First-principles data

compound & space group & system & method & mean radial displacement of the defect's first coordination shell (positive outward) [Å] & maximum atomic displacement in the host lattice [Å] \\
\hline
ordered Ge0.0625Si0.9375 & Amm2 & neutral Si vacancy (VSi) (site 3 of 8), supercell of 32 atoms & DFT-r2SCAN & -0.076 & 0.207 \\
Hf2TiVO8 & P2/m & neutral O vacancy (Vac_O) (next to 2 Hf and 1 V), supercell of 24 atoms & DFT-PBEsol & 0.076 & 0.159 \\
Li2PtSb & F-43m & neutral Pt vacancy (VPt), supercell of 32 atoms & DFT-PBE & -0.028 & 0.069 \\
alpha-LiH2N & I-4 & neutral Li vacancy (4-fold site), 32-atom cell & DFT-PBEsol & 0.131 & 0.415 \\